First-principles data

compound; symmetry; system; functional; remark; result
MgAlSi; Pnma; averaged over orientations, single crystal with fully diffuse surfaces; PBEsol + a Boltzmann size-effect model; "not checked against measurements; its bulk resistivity comes from a calculation that missed its lab check"; "295 K resistivity of a 5 nm-thick film 33.7 μΩ cm; 295 K resistivity of a 10 nm-thick film 24.9 μΩ cm; 295 K resistivity of a 20 nm-thick film 20.0 μΩ cm; 295 K resistivity of a 50 nm-thick film 17.0 μΩ cm"
Ta₂Be; I4/mcm, #140; monocrystalline, zero surface specularity, mean over crystallographic orientations; r²SCAN+SOC + a Boltzmann size-effect model; "not checked against measurements; its bulk resistivity comes from a calculation that missed its lab check"; "295 K resistivity of a 5 nm-thick film 47.4 μΩ cm; 295 K resistivity of a 10 nm-thick film 40.8 μΩ cm; 295 K resistivity of a 20 nm-thick film 37.6 μΩ cm; 295 K resistivity of a 50 nm-thick film 35.8 μΩ cm"
Nb₂B₃; Cmcm, #63; single-crystalline, (111) top surface, I ∥ [10-1], specularity parameter p = 0 at all surfaces; r²SCAN + a Boltzmann size-effect model; "not checked against measurements; its bulk resistivity comes from a calculation that missed its lab check"; "295 K resistivity of a 5 nm-thick film 17.9 μΩ cm; 295 K resistivity of a 10 nm-thick film 14.2 μΩ cm; 295 K resistivity of a 20 nm-thick film 12.2 μΩ cm"
YPd; Cmcm, #63; single-crystalline, (001) top surface, I ∥ [100], specularity parameter p = 0 at all surfaces; r²SCAN + a Boltzmann size-effect model; "not checked against measurements; its bulk resistivity comes from a calculation that missed its lab check"; "295 K resistivity of a 5 nm-thick film 22.4 μΩ cm; 295 K resistivity of a 10 nm-thick film 18.9 μΩ cm; 295 K resistivity of a 20 nm-thick film 17.0 μΩ cm"
SrCu2Si2; I4/mmm; (100) top surface, current in that plane and perpendicular to [010], single crystal with fully diffuse surfaces; r²SCAN + a Boltzmann size-effect model; "not checked against measurements; its bulk resistivity comes from a calculation that missed its lab check"; "295 K resistivity of a 5 nm-thick film 15.6 μΩ cm; 295 K resistivity of a 10 nm-thick film 11.9 μΩ cm; 295 K resistivity of a 20 nm-thick film 9.77 μΩ cm"
MgCu2-type Al₂Ca; -; (001) surface orientation, in-plane transport direction orthogonal to [110], no grain boundaries, purely diffuse surface scattering; r²SCAN + a Boltzmann size-effect model; "not checked against measurements; its bulk resistivity comes from a calculation that missed its lab check"; "295 K resistivity of a 5 nm-thick film 20.2 μΩ cm; 295 K resistivity of a 10 nm-thick film 15.6 μΩ cm; 295 K resistivity of a 20 nm-thick film 12.8 μΩ cm"
Mg₂Ni₃Si Laves phase; -; single-crystalline, (10-11) top surface, I ∥ [01-1-1], specularity parameter p = 0 at all surfaces; r²SCAN + a Boltzmann size-effect model; "not checked against measurements; its bulk resistivity comes from a calculation that missed its lab check"; "295 K resistivity of a 5 nm-thick film 21.3 μΩ cm; 295 K resistivity of a 10 nm-thick film 17.4 μΩ cm; 295 K resistivity of a 20 nm-thick film 15.3 μΩ cm"
LuRh₃B₂; P6/mmm, #191; single-crystalline, (0001) top surface, I ∥ [11-20], specularity parameter p = 0 at all surfaces; r²SCAN + a Boltzmann size-effect model; "not checked against measurements; its bulk resistivity comes from a calculation that missed its lab check"; "295 K resistivity of a 5 nm-thick film 144 μΩ cm; 295 K resistivity of a 10 nm-thick film 116 μΩ cm; 295 K resistivity of a 20 nm-thick film 102 μΩ cm"
LiIr; P-6m2, #187; (11-20) surface orientation, in-plane transport direction orthogonal to [0001], no grain boundaries, purely diffuse surface scattering; r²SCAN + a Boltzmann size-effect model; "not checked against measurements; its bulk resistivity comes from a calculation that missed its lab check"; "295 K resistivity of a 5 nm-thick film 13.3 μΩ cm; 295 K resistivity of a 10 nm-thick film 9.71 μΩ cm; 295 K resistivity of a 20 nm-thick film 7.94 μΩ cm"
CaCu₂Si₂; I4/mmm, #139; single-crystalline, (111) top surface, I ∥ [1-10], specularity parameter p = 0 at all surfaces; r²SCAN + a Boltzmann size-effect model; "not checked against measurements; its bulk resistivity comes from a calculation that missed its lab check"; "295 K resistivity of a 5 nm-thick film 21.6 μΩ cm; 295 K resistivity of a 10 nm-thick film 15.6 μΩ cm; 295 K resistivity of a 20 nm-thick film 12.4 μΩ cm"
β-LiPb; Pm-3m, #221; (001) surface orientation, in-plane transport direction orthogonal to [100], no grain boundaries, purely diffuse surface scattering; PBEsol + a Boltzmann size-effect model; "not checked against measurements; its bulk resistivity comes from a calculation that missed its lab check; the phonons aren't converged; the lattice has imaginary phonons at 295 K in one or more functionals"; "295 K resistivity of a 5 nm-thick film 16.8 μΩ cm; 295 K resistivity of a 10 nm-thick film 14.7 μΩ cm; 295 K resistivity of a 20 nm-thick film 13.6 μΩ cm"
L12 Al₃Zr; -; monocrystalline, zero surface specularity, mean over crystallographic orientations; r²SCAN+SOC + a Boltzmann size-effect model; "not checked against measurements; its bulk resistivity comes from a calculation that missed its lab check"; "295 K resistivity of a 5 nm-thick film 19.0 μΩ cm; 295 K resistivity of a 10 nm-thick film 14.5 μΩ cm; 295 K resistivity of a 20 nm-thick film 12.1 μΩ cm; 295 K resistivity of a 50 nm-thick film 10.7 μΩ cm"
D022 VNi3; I4/mmm; (111) top surface, current in that plane and perpendicular to [1-10], single crystal with fully diffuse surfaces; r²SCAN + a Boltzmann size-effect model; "not checked against measurements; its bulk resistivity comes from a calculation that missed its lab check"; "295 K resistivity of a 5 nm-thick film 23.7 μΩ cm; 295 K resistivity of a 10 nm-thick film 18.1 μΩ cm; 295 K resistivity of a 20 nm-thick film 15.2 μΩ cm"
PdIn; Pm-3m, #221; monocrystalline, zero surface specularity, mean over crystallographic orientations; PBEsol + a Boltzmann size-effect model; "not checked against measurements; its bulk resistivity comes from a calculation that missed its lab check"; "295 K resistivity of a 5 nm-thick film 20.7 μΩ cm; 295 K resistivity of a 10 nm-thick film 16.4 μΩ cm; 295 K resistivity of a 20 nm-thick film 14.1 μΩ cm; 295 K resistivity of a 50 nm-thick film 12.8 μΩ cm"
CaCo₂Si₂; I4/mmm, #139; single-crystalline, (100) top surface, I ∥ [010], specularity parameter p = 0 at all surfaces; r²SCAN + a Boltzmann size-effect model; "not checked against measurements; its bulk resistivity comes from a calculation that missed its lab check"; "295 K resistivity of a 5 nm-thick film 32.1 μΩ cm; 295 K resistivity of a 10 nm-thick film 23.4 μΩ cm; 295 K resistivity of a 20 nm-thick film 18.6 μΩ cm"
Au3In; Pmmn; (010) top surface, current in that plane and perpendicular to [100], single crystal with fully diffuse surfaces, with the a axis shorter than b; r²SCAN + a Boltzmann size-effect model; "not checked against measurements; its bulk resistivity comes from a calculation that missed its lab check"; "295 K resistivity of a 5 nm-thick film 23.1 μΩ cm; 295 K resistivity of a 10 nm-thick film 17.9 μΩ cm; 295 K resistivity of a 20 nm-thick film 15.1 μΩ cm"
D022 Al3V; I4/mmm; (001) top surface, current in that plane and perpendicular to [100], single crystal with fully diffuse surfaces, D022 structure; r²SCAN + a Boltzmann size-effect model; "not checked against measurements; its bulk resistivity comes from a calculation that missed its lab check"; "295 K resistivity of a 5 nm-thick film 143 μΩ cm; 295 K resistivity of a 10 nm-thick film 97.8 μΩ cm; 295 K resistivity of a 20 nm-thick film 71.4 μΩ cm"
LuNi2Ge2; I4/mmm; (100) top surface, current in that plane and perpendicular to [010], single crystal with fully diffuse surfaces; r²SCAN + a Boltzmann size-effect model; "not checked against measurements; its bulk resistivity comes from a calculation that missed its lab check"; "295 K resistivity of a 5 nm-thick film 21.9 μΩ cm; 295 K resistivity of a 10 nm-thick film 18.8 μΩ cm; 295 K resistivity of a 20 nm-thick film 17.2 μΩ cm"
Li₂RhAl; F-43m, #216; monocrystalline, zero surface specularity, mean over crystallographic orientations; r²SCAN + a Boltzmann size-effect model; "not checked against measurements; its bulk resistivity comes from a calculation that missed its lab check"; "295 K resistivity of a 5 nm-thick film 16.1 μΩ cm; 295 K resistivity of a 10 nm-thick film 11.9 μΩ cm; 295 K resistivity of a 20 nm-thick film 9.56 μΩ cm; 295 K resistivity of a 50 nm-thick film 8.17 μΩ cm"
PdAl; P2₁3, #198; single-crystalline, (110) top surface, I ∥ [001], specularity parameter p = 0 at all surfaces; r²SCAN + a Boltzmann size-effect model; "not checked against measurements; its bulk resistivity comes from a calculation that missed its lab check; leaves out conduction by topological surface states"; "295 K resistivity of a 5 nm-thick film 27.2 μΩ cm; 295 K resistivity of a 10 nm-thick film 21.0 μΩ cm; 295 K resistivity of a 20 nm-thick film 17.4 μΩ cm"
Ni₂B; I4/mcm, #140; (110) surface orientation, in-plane transport direction orthogonal to [1-11], no grain boundaries, purely diffuse surface scattering; r²SCAN + a Boltzmann size-effect model; "not checked against measurements; its bulk resistivity comes from a calculation that missed its lab check"; "295 K resistivity of a 5 nm-thick film 13.5 μΩ cm; 295 K resistivity of a 10 nm-thick film 10.4 μΩ cm; 295 K resistivity of a 20 nm-thick film 8.67 μΩ cm"
CaCu5-type YCu₅; P6/mmm, #191; (0001) surface orientation, in-plane transport direction orthogonal to [11-20], no grain boundaries, purely diffuse surface scattering; r²SCAN + a Boltzmann size-effect model; "not checked against measurements; its bulk resistivity comes from a calculation that missed its lab check"; "295 K resistivity of a 5 nm-thick film 21.0 μΩ cm; 295 K resistivity of a 10 nm-thick film 17.1 μΩ cm; 295 K resistivity of a 20 nm-thick film 14.7 μΩ cm"
Mg; I4/mmm, #139; (111) surface orientation, in-plane transport direction orthogonal to [10-1], no grain boundaries, purely diffuse surface scattering; r²SCAN + a Boltzmann size-effect model; "in this method it relaxed into a higher symmetry; the lattice has imaginary phonons at 295 K in one or more functionals"; "295 K resistivity of a 5 nm-thick film 10.9 μΩ cm; 295 K resistivity of a 10 nm-thick film 7.35 μΩ cm; 295 K resistivity of a 20 nm-thick film 5.37 μΩ cm"
δ-Ni₃Sb; -; orientation-averaged, single crystal, fully diffuse surfaces, a < b; PBEsol + a Boltzmann size-effect model; "not checked against measurements; its bulk resistivity comes from a calculation that missed its lab check"; "295 K resistivity of a 5 nm-thick film 20.6 μΩ cm; 295 K resistivity of a 10 nm-thick film 16.1 μΩ cm; 295 K resistivity of a 20 nm-thick film 13.7 μΩ cm; 295 K resistivity of a 50 nm-thick film 12.4 μΩ cm"
CrB-type NiB; -; (010) surface orientation, in-plane transport direction orthogonal to [100], no grain boundaries, purely diffuse surface scattering; r²SCAN + a Boltzmann size-effect model; "not checked against measurements; its bulk resistivity comes from a calculation that missed its lab check"; "295 K resistivity of a 5 nm-thick film 17.5 μΩ cm; 295 K resistivity of a 10 nm-thick film 12.9 μΩ cm; 295 K resistivity of a 20 nm-thick film 10.4 μΩ cm"
NbRh; Pmma, #51; single-crystalline, (110) top surface, I ∥ [001], specularity parameter p = 0 at all surfaces; PBEsol + a Boltzmann size-effect model; "not checked against measurements; its bulk resistivity comes from a calculation that missed its lab check; the lattice has imaginary phonons at 295 K in one or more functionals"; "295 K resistivity of a 5 nm-thick film 30.7 μΩ cm; 295 K resistivity of a 10 nm-thick film 28.0 μΩ cm; 295 K resistivity of a 20 nm-thick film 26.7 μΩ cm"
h-HfRuP; -; monocrystalline, zero surface specularity, mean over crystallographic orientations; RPBE + a Boltzmann size-effect model; "not checked against measurements; its bulk resistivity comes from a calculation that missed its lab check; the phonons aren't converged; the lattice has imaginary phonons at 295 K in one or more functionals; the mean free path is too short for Boltzmann transport to be reliable"; "295 K resistivity of a 5 nm-thick film 529 μΩ cm; 295 K resistivity of a 10 nm-thick film 514 μΩ cm; 295 K resistivity of a 20 nm-thick film 506 μΩ cm; 295 K resistivity of a 50 nm-thick film 502 μΩ cm"
cubic Laves phase Al₂La; -; single-crystalline, (111) top surface, I ∥ [10-1], specularity parameter p = 0 at all surfaces; r²SCAN + a Boltzmann size-effect model; "not checked against measurements; its bulk resistivity comes from a calculation that missed its lab check"; "295 K resistivity of a 5 nm-thick film 67.5 μΩ cm; 295 K resistivity of a 10 nm-thick film 59.1 μΩ cm; 295 K resistivity of a 20 nm-thick film 55.1 μΩ cm"
HfIr3; Pm-3m; (001) top surface, current in that plane and perpendicular to [100], single crystal with fully diffuse surfaces; r²SCAN + a Boltzmann size-effect model; "not checked against measurements; its bulk resistivity comes from a calculation that missed its lab check"; "295 K resistivity of a 5 nm-thick film 19.8 μΩ cm; 295 K resistivity of a 10 nm-thick film 15.3 μΩ cm; 295 K resistivity of a 20 nm-thick film 12.9 μΩ cm"
body-centered cubic Mo; -; monocrystalline, zero surface specularity, mean over crystallographic orientations; RPBE + a Boltzmann size-effect model; -; "295 K resistivity of a 5 nm-thick film 11.9 μΩ cm; 295 K resistivity of a 10 nm-thick film 8.94 μΩ cm; 295 K resistivity of a 20 nm-thick film 7.36 μΩ cm; 295 K resistivity of a 50 nm-thick film 6.39 μΩ cm"
AgAuZn₂; Fm-3m, #225; single-crystalline, (001) top surface, I ∥ [110], specularity parameter p = 0 at all surfaces; r²SCAN + a Boltzmann size-effect model; "not checked against measurements; its bulk resistivity comes from a calculation that missed its lab check"; "295 K resistivity of a 5 nm-thick film 15.6 μΩ cm; 295 K resistivity of a 10 nm-thick film 11.3 μΩ cm; 295 K resistivity of a 20 nm-thick film 8.87 μΩ cm"
FeB-type TiSi; Pnma, #62; (111) surface orientation, in-plane transport direction orthogonal to [01-1], no grain boundaries, purely diffuse surface scattering; r²SCAN + a Boltzmann size-effect model; "not checked against measurements; its bulk resistivity comes from a calculation that missed its lab check"; "295 K resistivity of a 5 nm-thick film 48.9 μΩ cm; 295 K resistivity of a 10 nm-thick film 35.6 μΩ cm; 295 K resistivity of a 20 nm-thick film 28.2 μΩ cm"